Simulation summary

HgPd₃Te₄ (No. 164)
functional: r2SCAN+rVV10
ΔHf: -0.26 eV per atom

MnCrN₂ (No. 123)
functional: DFT-r2SCAN
ΔHf: -0.72 eV per atom

TaO2 (P-3c1), no spin
functional: DFT-r2SCAN
ΔHf: -2.84 eV per atom

Mo₃N₂ (No. 166)
functional: DFT-r2SCAN
ΔHf: -0.42 eV per atom

AgCu2AsO4 (Cc)
functional: r2SCAN+rVV10
ΔHf: -0.82 eV per atom

AlMo₂N₅ (No. 2)
functional: DFT-r2SCAN
ΔHf: -0.65 eV per atom

CuTaF₈ (No. 20)
functional: r2SCAN+rVV10
ΔHf: -2.75 eV per atom

GaV₄O₈ (No. 5)
functional: DFT-r2SCAN
ΔHf: -2.38 eV per atom